Relaxed structures from a DFT study of these cases:
- a Ga vacancy with added H near the interface of amorphous HfO2 on amorphous InGaZnO4
- a Ga vacancy near the interface of amorphous HfO2 on amorphous InGaZnO4

They can include metastable forms and reference structures, such as a clean host or a free molecule. Learned potentials proposed many of the starting structures, and made any amorphous part.

A periodic cell (Ga19Hf40In20O160Zn20, net moment 1 μB), relaxed in r2SCAN:
259
Lattice="11 0 0 0 11 0 0 0 26.3517" pbc="T T T"
O 7.873 1.028 0.038
O 6.067 8.385 0.073
In 1.728 9.32 0.225
O 4.381 5.708 0.439
O 5.177 0.086 0.46
Ga 0.876 4.35 0.72
O 3.443 8.273 0.671
In 9.507 2.178 0.88
O 10.371 5.601 0.886
Zn 5.231 2.022 1.003
O 0.212 7.971 1.112
O 7.609 9.775 1.523
Zn 6.989 7.512 1.58
O 7.182 5.43 1.697
In 4.844 9.579 1.825
In 9.692 9.586 1.841
O 0.747 10.305 1.827
In 1.884 1.053 1.921
O 0.777 2.869 1.998
O 1.845 5.389 1.978
Zn 7.264 0.595 2.067
O 3.668 2.159 2.21
Ga 8.996 5.522 2.241
In 3.641 6.614 2.21
O 6.647 2.437 2.333
O 8.791 7.469 2.296
Ga 0.653 6.786 2.471
O 9.268 0.839 2.598
O 9.225 3.666 2.651
O 5.375 7.759 2.767
O 3.201 10.446 2.83
Zn 2.941 3.781 2.894
Zn 6.179 4.216 2.904
O 1.984 7.84 3.134
O 5.838 10.88 3.398
O 4.498 4.902 3.455
O 10.459 5.949 3.639
Ga 1.601 9.63 3.569
Zn 4.209 0.934 3.737
In 0.108 3.87 3.795
Zn 8.114 2.481 3.853
O 10.345 9.312 3.903
O 1.236 0.637 4.072
In 10.185 0.424 4.546
O 7.685 6.019 4.543
In 9.133 7.638 4.513
O 1.999 4.043 4.585
In 5.818 7.224 4.74
O 3.709 6.878 4.945
Ga 6.809 10.425 4.869
O 6.73 3.321 5.016
O 7.303 8.702 4.986
O 8.138 0.756 5.184
O 10.195 2.663 5.192
O 3.715 1.727 5.414
O 2.065 9.454 5.432
In 3.659 4.859 5.535
Ga 7.263 4.837 5.899
In 2.017 0.596 6.108
Zn 5.394 2.206 6.09
Ga 3.028 8.057 6.138
O 5.935 0.148 6.339
O 5.648 5.65 6.312
O 10.947 10.797 6.406
O 9.921 7.549 6.474
O 4.769 8.553 6.727
Zn 0.397 8.842 6.73
Ga 10.653 3.077 6.931
Ga 7.71 1.056 7.053
O 0.1 4.792 7.383
O 8.345 4.924 7.398
O 1.832 7.436 7.365
O 3.298 4.455 7.545
Ga 4.826 10.214 7.543
O 0.998 1.93 7.604
Ga 9.783 6.11 7.563
O 6.479 2.341 7.702
Zn 5.592 7.039 7.687
O 9.193 2.223 7.767
O 3.07 10.702 7.809
O 8.465 10.623 7.922
Zn 1.772 5.624 8.051
In 10.384 0.41 8.358
O 7.209 7.307 8.685
O 0.502 9.604 8.692
In 7.865 3.53 8.966
O 5.848 10.549 9.015
Zn 2.135 2.215 9.085
In 7.578 9.252 9.137
Ga 4.216 4.574 9.213
O 4.515 6.475 9.167
O 10.246 6.626 9.326
Zn 5.514 1.459 9.441
Ga 2.296 9.841 9.431
O 3.958 2.715 9.597
Ga 10.885 8.316 9.909
O 6.122 4.53 9.964
O 2.444 5.418 10.032
O 3.876 8.994 9.982
O 2.131 0.446 10.333
O 10.008 0.875 10.338
O 7.14 2.103 10.321
Ga 3.218 7.218 10.449
In 6.298 6.604 10.53
O 9.299 9.06 10.505
O 1.589 8.216 10.552
O 9.188 3.941 10.688
O 1.319 2.826 10.832
Ga 9.715 5.685 10.857
O 6.543 8.827 11.022
Ga 4.975 9.894 11.196
O 5.09 0.734 11.349
In 8.259 0.778 11.365
Zn 0.608 0.999 11.38
Ga 1.698 4.485 11.508
In 3.395 1.873 11.622
O 8.207 6.442 11.607
Zn 6.629 3.43 11.741
O 4.535 6.743 11.789
O 0.205 5.584 11.948
O 3.371 3.936 12.245
In 8.269 8.542 12.283
In 9.809 3.171 12.643
O 7.852 2.231 12.937
O 4.448 9.505 12.924
Ga 4.167 5.404 13.008
O 8.015 10.567 12.985
O 10.668 1.269 13.087
O 6.058 4.613 13.132
O 10.374 8.73 13.191
O 2.507 0.923 13.255
O 0.894 3.678 13.549
O 2.353 6.318 13.524
Zn 7.729 5.813 13.662
Zn 5.625 8.399 13.835
O 9.427 4.724 13.931
O 7.316 7.679 13.858
Zn 10.042 10.581 13.973
Hf 0.511 5.639 14.134
O 10.679 7.821 14.121
Zn 3.162 10.21 14.127
Hf 1.341 1.916 14.534
Hf 7.264 0.987 14.63
O 4.436 5.602 14.866
O 1.977 8.768 14.896
O 5.527 2.235 15.036
O 0.45 0.175 15.448
Hf 5.763 4.227 15.361
Hf 3.095 7.15 15.39
O 8.732 10.85 15.431
O 7.428 5.198 15.615
O 4.776 8.277 15.56
O 8.289 2.379 15.705
O 2.747 2.594 15.818
O 5.956 10.828 15.758
O 10.911 2.699 15.87
O 1.763 5.556 15.907
O 10.35 5.964 15.859
O 3.122 10.859 16.011
Hf 9.24 4.279 16.139
Hf 4.466 1.227 16.521
Hf 9.811 1.111 16.57
Hf 1.303 9.668 16.676
O 7.564 7.815 16.926
Hf 6.02 9.104 17.028
O 10.811 8.208 17.161
O 5.473 4.306 17.324
O 2.416 7.761 17.259
Hf 1.775 3.338 17.502
Hf 0.638 6.374 17.47
O 10.91 4.288 17.642
O 10.285 10.56 17.806
O 8.37 4.611 17.924
O 5.851 1.493 18.015
Hf 6.785 6.081 18.135
O 5.189 7.491 18.074
Hf 9.022 8.664 18.139
O 3.464 2.281 18.246
O 9.258 1.918 18.33
O 7.542 10.077 18.32
O 2.141 10.222 18.367
O 4.893 10.041 18.528
O 2.136 5.095 18.607
O 0.996 1.939 18.655
Hf 3.52 8.493 19.045
Hf 5.228 3.233 19.139
Hf 9.828 3.716 19.286
O 10.601 6.108 19.322
O 8.149 7.133 19.256
Hf 6.273 0.26 19.698
Hf 9.81 0.372 19.673
Hf 2.563 0.803 19.68
O 5.854 5.27 19.71
O 1.659 7.742 19.746
O 9.985 9.047 19.94
O 6.827 2.486 20.174
O 4.545 1.264 20.367
Hf 1.387 5.739 20.399
O 8.642 4.712 20.529
O 2.979 9.91 20.633
O 8.125 0.054 20.72
O 0.584 0.166 20.652
O 0.401 4.02 20.731
O 4.252 7.592 20.703
O 9.728 2.145 20.777
O 4.162 3.825 20.782
Hf 9.26 6.606 20.945
Hf 0.804 9.098 21.065
O 2.278 2.004 21.36
O 5.988 9.933 21.447
Hf 4.673 5.707 21.585
Hf 7.505 3.54 21.748
O 0.146 7.016 21.769
Hf 0.401 2.241 21.892
O 7.935 7.808 21.858
O 2.543 5.909 22.01
Hf 4.117 2.324 22.312
O 6.512 5.212 22.285
Hf 4.187 9.213 22.272
Hf 7.906 9.764 22.338
O 10.09 9.569 22.541
O 2.088 8.668 22.624
O 4.017 0.217 22.838
O 6.148 2.402 22.874
O 8.946 5.614 22.864
O 5.104 7.388 23.116
O 4.159 4.279 23.207
O 8.69 2.904 23.263
O 0.622 0.812 23.458
O 0.398 3.4 23.535
Hf 1.525 6.946 23.469
Hf 7.241 6.73 23.572
O 8.508 0.13 23.95
O 7.282 8.774 24.081
O 3.256 2.12 24.289
Hf 9.684 4.409 24.363
Hf 10.382 10.425 24.36
O 3.954 9.261 24.519
O 6.11 0.296 24.559
Hf 7.298 1.979 24.578
O 0.081 6.014 24.61
O 2.947 6.32 24.709
Hf 4.114 0.24 24.866
O 5.89 5.816 24.887
O 0.597 8.625 24.88
Hf 1.199 2.055 25.019
Hf 4.003 4.337 25.175
O 8.477 6.343 25.263
Hf 4.574 7.403 25.326
O 8.242 3.582 25.64
O 5.567 3.049 25.726
Hf 7.257 10.013 25.773
O 10.77 0.808 25.907
O 10.746 3.342 25.936
Hf 10.144 7.276 25.872
O 9.289 9.259 25.894
O 2.261 3.684 26.014
O 2.371 0.397 26.11
Zn 6.85 4.819 26.254

A periodic cell (Ga19Hf40In20O160Zn20, net moment 1 μB), relaxed in r2SCAN:
259
Lattice="11 0 0 0 11 0 0 0 26.3517" pbc="T T T"
O 7.934 1.039 0.04
O 6.066 8.394 0.09
In 1.724 9.322 0.237
O 4.356 5.704 0.433
O 5.21 0.103 0.469
Ga 0.85 4.343 0.706
O 3.437 8.268 0.663
O 10.355 5.581 0.829
In 9.587 2.117 0.912
Zn 5.221 2.041 1.003
O 0.2 7.949 1.133
O 7.626 9.784 1.521
Zn 6.948 7.454 1.575
O 7.164 5.404 1.668
In 4.871 9.567 1.799
In 1.877 1.059 1.873
In 9.685 9.53 1.859
O 0.74 10.291 1.858
Zn 7.262 0.608 2.033
O 0.713 2.831 1.957
O 1.81 5.368 2
O 3.642 2.188 2.19
Ga 8.988 5.507 2.18
In 3.617 6.602 2.182
O 6.616 2.427 2.346
O 8.751 7.436 2.292
Ga 0.646 6.792 2.511
O 9.216 3.67 2.613
O 9.239 0.874 2.674
O 3.219 10.496 2.741
O 5.332 7.744 2.774
Zn 2.956 3.801 2.906
Zn 6.184 4.21 2.925
O 1.994 7.844 3.139
O 5.843 10.868 3.38
O 4.501 4.916 3.489
Ga 1.698 9.656 3.546
O 10.431 5.931 3.626
Zn 4.234 0.958 3.689
Zn 8.167 2.429 3.825
In 0.074 3.841 3.765
O 10.246 9.277 3.919
O 1.206 0.639 4.077
O 7.571 5.982 4.529
In 9.058 7.59 4.516
In 10.194 0.324 4.598
O 1.958 3.977 4.573
In 5.709 7.155 4.746
Ga 6.826 10.366 4.821
O 6.773 3.243 4.992
O 3.605 6.807 5.007
O 7.217 8.628 4.988
O 8.18 0.635 5.247
O 10.164 2.619 5.165
O 2.299 9.573 5.329
O 3.732 1.773 5.368
In 3.558 4.802 5.59
Ga 7.202 4.785 5.876
Zn 5.44 2.158 6.019
In 2.033 0.632 6.061
Ga 2.93 8.066 6.12
O 5.943 0.105 6.284
O 5.565 5.53 6.365
O 9.812 7.524 6.471
O 0.017 10.655 6.515
O 4.711 8.474 6.708
Ga 10.625 3.13 6.877
Zn 0.218 8.749 7.048
Ga 7.708 0.968 7.074
O 0.055 4.837 7.315
O 8.291 4.853 7.347
O 1.742 7.548 7.403
Ga 4.82 10.163 7.406
O 0.982 1.977 7.564
O 3.137 4.518 7.619
Ga 9.662 6.107 7.602
O 9.202 2.211 7.75
O 6.456 2.252 7.686
Zn 5.568 7.004 7.676
O 3.105 10.761 7.725
O 8.471 10.632 8.084
Zn 1.603 5.737 8.197
In 10.415 0.524 8.346
O 7.174 7.316 8.659
In 7.817 3.474 8.915
O 5.692 10.424 8.966
Zn 2.016 2.498 9.113
Ga 4.338 4.555 9.072
O 0.549 9.691 9.073
O 4.467 6.462 9.181
In 7.455 9.248 9.233
O 10.109 6.642 9.268
Ga 2.356 10.187 9.325
Zn 5.522 1.372 9.4
O 3.969 2.774 9.548
O 6.121 4.523 9.862
O 2.191 5.635 10.141
O 2.185 0.742 10.25
O 3.443 8.974 10.168
O 7.19 1.948 10.265
O 10.116 0.705 10.448
In 6.316 6.616 10.519
Ga 3.251 7.135 10.53
O 8.847 4.05 10.704
Ga 9.509 5.82 10.735
Ga 10.682 9.812 10.715
O 1.128 3.011 10.814
O 8.924 9.369 10.824
O 6.345 8.763 11.048
Ga 4.834 9.822 11.24
O 5.06 0.646 11.255
In 8.215 0.608 11.443
In 3.505 1.943 11.518
Ga 1.541 4.608 11.623
Zn 0.743 1.122 11.675
Zn 6.853 3.373 11.675
O 8.082 6.543 11.661
O 4.582 6.691 11.801
O 10.832 5.423 11.947
O 1.905 7.611 12.023
O 0.654 10.159 12.156
O 3.269 3.928 12.266
In 9.774 3.361 12.556
In 8.304 8.51 12.672
O 7.992 2.172 12.881
Ga 4.379 5.242 12.852
O 1.966 6.642 12.928
O 4.233 9.506 12.955
O 6.034 4.431 13.085
O 7.624 10.534 13.113
O 2.721 1.214 13.305
O 10.99 1.901 13.299
O 10.196 7.874 13.495
O 1.084 4.308 13.682
Zn 7.435 5.753 13.713
Zn 5.532 8.554 13.843
O 9.212 4.818 13.946
Zn 0.262 9.458 13.881
O 7.07 7.59 13.981
Hf 10.938 6.077 14.067
Zn 3.13 10.472 14.169
Hf 1.675 2.555 14.354
O 4.157 5.689 14.649
Hf 7.379 0.928 14.672
O 1.979 8.835 14.803
O 5.744 2.258 15.174
Hf 3.102 7.354 15.443
O 0.297 10.714 15.354
O 8.731 2.4 15.516
Hf 5.239 4.169 15.512
O 1.464 6.105 15.547
O 4.805 8.361 15.635
O 7.041 5.08 15.659
O 8.597 10.823 15.684
O 3.268 3.053 15.796
O 5.928 10.818 15.779
O 9.985 6.051 15.921
O 3.058 0.008 16.048
O 0.746 2.224 16.072
Hf 8.888 4.341 16.095
Hf 10.022 0.981 16.386
Hf 4.573 1.2 16.575
Hf 1.294 9.692 16.797
O 7.587 7.808 16.951
Hf 6.091 9.144 17.064
O 10.841 8.175 17.173
Hf 0.485 6.266 17.325
O 2.52 7.89 17.273
O 10.834 4.175 17.377
Hf 1.821 3.207 17.543
O 5.266 4.374 17.452
O 10.47 10.557 17.827
O 8.239 4.559 17.956
O 5.933 1.533 18.073
O 5.218 7.543 18.119
Hf 9.056 8.651 18.147
O 9.397 1.865 18.209
Hf 6.738 6.105 18.171
O 3.475 2.149 18.257
O 2.024 5.106 18.41
O 7.612 10.08 18.391
O 2.181 10.296 18.449
O 4.946 10.106 18.537
O 1.034 2.082 18.938
Hf 3.56 8.564 19.086
Hf 5.249 3.223 19.212
Hf 9.876 3.677 19.18
O 10.588 6.054 19.236
O 8.154 7.126 19.26
Hf 9.837 0.406 19.626
Hf 6.336 0.284 19.75
Hf 2.603 0.826 19.771
O 5.851 5.292 19.767
O 1.702 7.78 19.758
O 10.006 9.016 19.942
O 6.866 2.514 20.228
Hf 1.398 5.769 20.304
O 4.598 1.304 20.419
O 8.686 4.676 20.456
O 0.579 0.162 20.682
O 9.74 2.177 20.706
O 0.412 4.07 20.718
O 4.286 7.618 20.724
O 3.037 9.939 20.688
O 8.183 0.068 20.752
O 4.119 3.837 20.779
Hf 9.273 6.555 20.91
Hf 0.796 9.106 21.076
O 2.308 1.992 21.474
O 6.031 9.935 21.46
Hf 4.686 5.72 21.587
O 0.158 6.978 21.707
Hf 7.606 3.579 21.772
Hf 0.405 2.286 21.859
O 2.547 5.894 21.94
O 7.988 7.776 21.872
Hf 4.162 2.349 22.349
O 6.52 5.207 22.294
Hf 4.221 9.225 22.299
Hf 7.956 9.737 22.333
O 2.102 8.647 22.627
O 10.132 9.521 22.562
O 8.929 5.51 22.81
O 4.072 0.238 22.866
O 6.213 2.442 22.903
O 5.117 7.384 23.123
O 8.812 2.827 23.23
O 4.176 4.292 23.21
Hf 1.55 6.904 23.41
O 0.603 0.83 23.451
O 0.461 3.422 23.521
Hf 7.25 6.716 23.568
O 8.542 0.103 23.953
O 7.282 8.772 24.076
O 3.294 2.139 24.328
Hf 9.713 4.399 24.343
Hf 10.422 10.414 24.364
Hf 7.386 1.952 24.541
O 3.99 9.273 24.524
O 6.151 0.305 24.575
O 0.097 6.015 24.568
O 2.96 6.318 24.68
Hf 4.154 0.25 24.887
O 5.904 5.837 24.907
O 0.62 8.63 24.893
Hf 1.215 2.055 24.991
Hf 3.99 4.331 25.177
O 8.518 6.373 25.201
Hf 4.579 7.401 25.316
O 8.215 3.615 25.539
O 5.554 3.081 25.757
Hf 10.173 7.276 25.843
Hf 7.287 10.006 25.769
O 10.829 0.775 25.928
O 10.732 3.307 25.909
O 9.306 9.25 25.895
O 2.241 3.697 26.014
O 2.396 0.385 26.11
Zn 6.801 4.745 26.249

A periodic cell (Ga19Hf40In20O160Zn20, charge +1), relaxed in r2SCAN:
259
Lattice="11 0 0 0 11 0 0 0 26.3517" pbc="T T T"
O 7.87 1.034 0.041
O 6.078 8.361 0.086
In 1.739 9.286 0.255
O 5.194 0.052 0.445
O 4.419 5.683 0.41
O 3.474 8.252 0.647
Ga 0.872 4.331 0.712
O 10.349 5.565 0.848
In 9.506 2.158 0.906
Zn 5.258 1.998 0.993
O 0.222 7.934 1.115
O 7.624 9.774 1.518
Zn 7.005 7.496 1.592
O 7.196 5.414 1.701
In 4.872 9.56 1.836
O 0.761 10.28 1.844
In 1.899 1.035 1.922
In 9.702 9.547 1.868
O 0.795 2.855 1.994
O 1.86 5.379 1.953
Zn 7.282 0.573 2.114
O 3.683 2.149 2.191
Ga 9.013 5.507 2.245
In 3.678 6.586 2.184
O 8.804 7.456 2.307
O 6.65 2.407 2.352
Ga 0.696 6.781 2.488
O 9.279 0.824 2.63
O 9.239 3.649 2.661
O 5.394 7.739 2.773
O 3.23 10.446 2.817
Zn 2.965 3.767 2.897
Zn 6.212 4.192 2.929
O 2.036 7.834 3.12
O 5.866 10.849 3.446
O 4.523 4.894 3.454
O 10.489 5.934 3.626
Ga 1.649 9.62 3.583
Zn 4.252 0.942 3.725
In 0.133 3.853 3.795
Zn 8.149 2.465 3.887
O 10.365 9.286 3.923
O 1.261 0.623 4.077
In 9.165 7.614 4.547
In 10.213 0.399 4.569
O 2.027 4.05 4.584
O 7.727 5.996 4.559
In 5.857 7.204 4.747
Ga 6.824 10.408 4.935
O 6.766 3.317 5.037
O 3.754 6.88 4.972
O 7.332 8.683 5.008
O 8.169 0.734 5.235
O 10.231 2.658 5.207
O 3.772 1.732 5.407
O 2.126 9.45 5.435
In 3.697 4.858 5.536
Ga 7.305 4.827 5.933
In 2.073 0.592 6.101
Zn 5.436 2.19 6.13
Ga 3.089 8.065 6.167
O 5.698 5.657 6.342
O 5.982 0.124 6.433
O 10.995 10.766 6.418
O 9.962 7.528 6.508
O 4.818 8.549 6.786
Zn 0.44 8.817 6.763
Ga 10.712 3.083 6.942
Ga 7.752 1.05 7.105
O 0.127 4.795 7.448
O 8.381 4.933 7.442
O 1.883 7.449 7.388
O 1.062 1.931 7.588
O 3.35 4.481 7.552
Ga 9.813 6.124 7.642
Ga 4.854 10.194 7.634
O 6.533 2.357 7.733
Zn 5.67 7.045 7.726
O 9.256 2.221 7.78
O 3.1 10.725 7.815
Zn 1.812 5.631 8.045
O 8.492 10.626 8.011
In 10.446 0.405 8.347
O 7.284 7.327 8.737
O 0.521 9.576 8.73
In 7.977 3.531 9.009
Zn 2.214 2.167 9.077
O 5.856 10.569 9.139
Ga 4.271 4.575 9.217
O 4.629 6.446 9.243
In 7.658 9.257 9.264
O 10.27 6.651 9.415
Ga 2.315 9.833 9.434
Zn 5.612 1.538 9.481
O 4.017 2.742 9.61
O 3.926 8.957 9.83
O 6.222 4.501 10.026
O 2.495 5.467 10.025
Ga 10.925 8.339 10.007
O 2.223 0.45 10.332
O 10.149 0.851 10.32
O 7.304 2.054 10.312
Ga 3.281 7.24 10.459
In 6.388 6.585 10.57
O 1.65 8.248 10.62
O 9.353 9.07 10.685
O 1.386 2.84 10.813
O 9.261 3.99 10.797
Ga 9.776 5.735 10.984
Ga 5.008 10.005 11.009
O 6.541 8.816 11.085
O 5.166 0.84 11.412
In 8.456 0.779 11.407
Zn 0.7 1.028 11.419
Ga 1.735 4.503 11.449
In 3.426 1.895 11.66
Zn 6.678 3.391 11.726
O 8.254 6.5 11.715
O 4.583 6.697 11.897
O 0.346 5.697 12.015
O 3.372 3.959 12.259
In 8.251 8.553 12.475
O 4.159 9.547 12.595
In 9.732 3.227 12.794
O 10.556 1.282 13.033
O 7.817 2.211 12.953
O 7.964 10.592 13.004
Ga 4.262 5.284 13.145
O 2.332 0.975 13.206
O 6.138 4.549 13.187
Zn 5.194 8.139 13.287
O 0.877 3.741 13.611
Zn 7.623 5.919 13.74
O 2.587 6.312 13.834
O 0.455 8.161 13.773
O 10.084 8.723 13.849
O 9.361 4.875 13.931
O 6.962 7.73 13.87
Zn 3.009 10.122 13.95
Zn 9.963 10.645 14.027
Hf 0.723 5.704 14.158
Hf 7.077 0.93 14.54
Hf 1.197 1.93 14.536
O 1.322 8.932 14.597
O 5.277 2.053 14.964
O 4.531 5.136 15.017
O 4.376 8.269 15.098
Hf 6.089 3.896 15.398
O 0.292 0.306 15.511
O 8.541 10.944 15.471
O 10.466 2.716 15.587
O 5.781 10.694 15.625
O 7.841 2.545 15.656
O 7.434 5.37 15.737
O 10.497 6.1 15.781
O 2.937 10.666 15.835
O 2.541 2.456 15.903
Hf 3.499 6.655 15.865
Hf 9.306 4.427 16.047
O 1.851 5.36 16.109
Hf 4.292 1.061 16.471
Hf 5.726 8.856 16.544
Hf 9.606 1.174 16.578
Hf 1.096 9.797 16.745
O 7.446 8.002 16.954
O 2.294 7.873 17.175
O 10.693 8.267 17.229
O 5.616 4.056 17.297
O 5.004 6.931 17.255
O 10.959 4.299 17.503
Hf 0.624 6.463 17.506
Hf 1.889 3.528 17.562
O 10.39 10.692 17.794
O 8.466 4.642 17.875
O 5.663 1.252 17.982
Hf 6.836 5.956 17.974
Hf 8.921 8.739 18.188
O 9.203 1.996 18.337
O 3.427 2.306 18.258
O 4.983 9.595 18.262
O 2.162 10.422 18.294
O 7.887 10.437 18.579
O 2.179 5.253 18.684
O 0.961 2.249 18.805
Hf 5.224 3.14 19.111
Hf 3.321 8.614 19.066
Hf 9.94 3.746 19.236
O 8.105 7.121 19.183
O 10.571 6.052 19.279
O 5.819 5.245 19.553
Hf 9.608 0.414 19.681
Hf 2.466 0.94 19.702
O 1.477 7.839 19.703
Hf 6.288 0.23 19.758
O 9.879 9.089 19.979
O 6.811 2.371 20.114
O 4.489 1.23 20.347
O 8.608 4.666 20.428
Hf 1.351 5.818 20.463
O 4.188 7.551 20.511
O 0.478 0.206 20.611
O 2.96 9.957 20.569
O 4.182 3.788 20.749
O 9.651 2.221 20.779
O 0.38 4.099 20.81
Hf 9.206 6.54 20.895
O 8.057 0.183 20.972
Hf 0.642 9.159 21.119
O 2.236 2.025 21.433
O 5.954 9.852 21.361
Hf 4.688 5.682 21.498
Hf 7.591 3.434 21.695
O 0.085 7.018 21.765
O 7.943 7.772 21.842
Hf 0.338 2.266 21.912
O 2.556 5.956 22.016
O 6.526 5.145 22.173
Hf 4.158 9.193 22.235
Hf 4.125 2.315 22.31
Hf 7.89 9.72 22.389
O 2.056 8.687 22.567
O 10.069 9.533 22.576
O 4.023 0.182 22.816
O 6.167 2.389 22.832
O 8.925 5.516 22.802
O 5.087 7.339 22.987
O 4.152 4.267 23.171
O 8.713 2.839 23.284
O 0.573 0.806 23.453
Hf 7.229 6.659 23.506
Hf 1.526 6.974 23.489
O 0.401 3.394 23.556
O 8.495 0.046 24.014
O 7.205 8.717 24.078
O 3.268 2.091 24.282
Hf 9.667 4.401 24.375
Hf 10.378 10.407 24.415
O 6.106 0.29 24.544
O 3.977 9.22 24.46
Hf 7.277 1.988 24.591
O 0.08 6.004 24.584
O 2.952 6.333 24.707
O 5.882 5.795 24.83
Hf 4.113 0.206 24.852
O 0.614 8.606 24.887
Hf 1.196 2.033 25.014
Hf 3.995 4.324 25.143
O 8.489 6.316 25.19
Hf 4.604 7.396 25.302
O 8.208 3.6 25.626
O 5.56 3.034 25.704
Hf 7.256 10.004 25.775
O 10.784 0.771 25.93
O 10.73 3.3 25.94
Hf 10.141 7.244 25.869
O 9.284 9.212 25.899
O 2.249 3.681 25.981
O 2.38 0.357 26.095
Zn 6.813 4.829 26.259
